CCHCHC adsorbate on Rh(211); rev-vdW-DF2; d(C_ads–Rh_surf), shortest 1.98 Å; C-C bond length of the adsorbed species 1.46 Å; C-H bond length of the adsorbed species 1.10 Å
amorphous SiO2 with 4.1×10¹⁴ OH/cm², tetrakis(dimethylamido)hafnium adsorbed on a full inhibitor layer of acetic acid (bound by AcOH + OH* → C2H3O2* + H2O; 3.4 per nm²), less one molecule per cell,, 1.45 nm² of surface per supercell; ωB97M-V//r²SCAN+rVV10 (remark: not checked against measurements; one patch of a glass that a learned potential made; the slab has a lower form); molecular adsorption energy (negative if bound) -1.08 eV
polar o-phase (Pca21) ZrO2 (111) film with 6 layers of metal ions and vacuum on both sides, polar axis along c, clean surfaces; r²SCAN+rVV10 (remark: not checked against measurements; includes the effect of the field from its faces' net charge); excess stress per surface in the direction of the 7.17 Å cell edge (positive values tensile) 2.63 N/m; excess stress per surface transverse to the 7.17 Å cell edge (positive values tensile) 2.58 N/m; magnitude of the excess stress σxy per face (x along the 7.17 Å cell edge) 0.44 N/m
an adlayer of OH on Ir(211), 1.09 nm² cell; r²SCAN+rVV10//rev-vdW-DF2 (remark: at best metastable in rev-vdW-DF2); E_form per adsorbate (mean, 11.0 nm⁻², reference states H2O(g), H2(g)) -0.39 eV
Ga dangling bond (backed by two As and one O) with Mg in place of the Ga near the interface of Al2O3 on Ga-terminated GaAs(001), 0.7 Å inside GaAs from interface 1, the cation-terminated top GaAs (001) surface capped by Al2O3; HSE06 (remark: one site in one model; the defect moves or rebonds away from this site; a hybrid's energy for a metal is a doubtful reference; not checked against measurements); passivation reaction energy (negative if exothermic) exchanging atoms with hcp Mg and α-Ga (Fermi level at mid-gap of GaAs) -1.76 eV
a-Ga-Zn-O (cation ratio Ga:Zn = 1:5), O atom (bonded to 1 Ga and 3 Zn at 1.92 to 2.15 Å), quenched, defect-free, sample ID 1; LAK on r²SCAN geometries (remark: such values missed their lab check; a learned potential made the glass); C_Q(¹⁷O) -2.19 MHz
low-density amorphous InGaZnO4 (5.53 g/cm³), O atom (bonded to 2 In and 1 Ga; 3.90 Å from the defect) at interstitial H (charge -1; as a hydroxyl; nearest metals In at 2.5 Å, In at 2.7 Å, Zn at 2.7 Å, In at 2.7 Å and In at 2.9 Å); HSE06 on r²SCAN geometries (remark: such values missed their lab check; a learned potential made the glass; metals trap two of the electrons, and in HSE06 such forms are almost never as stable as charge +1; includes a lasting rearrangement of the glass); C_Q(¹⁷O) 5.10 MHz
bromellite (beryllium oxide), nickel on the beryllium site (Ni(Be)); r²SCAN; Q_Bader(Ni), q = +2 1.54 e; Q_Bader(Ni), q = +1 1.50 e; Q_Bader(Ni), q = 0 1.24 e; Q_Bader(Ni), q = -1 0.68 e; Q_Bader(Ni), q = -2 0.02 e